Calculated properties

Crystal; Symmetry; Method; Volume per atom [Å3/atom]
Ti2PtAl3; No. 166; PBEsol; 15